Computed values

## HfTiCN (R3m)
HSE results
density of states within about 0.2 eV of the Fermi level: 0.231 states/eV per atom
mean Fermi velocity: 8.286 10⁵ m/s